Simulation summary

Experiment gives BeO (P63mc) a C33 of 492 GPa (bromellite), a C44 of 148 GPa (bromellite) and a C66 of 152 GPa (single crystal). r2SCAN+D3 predicts that bromellite (BeO) has a single-crystal elastic constant C33 of 512 GPa, a single-crystal elastic constant C44 of 150 GPa and a single-crystal elastic constant C66 of 171 GPa.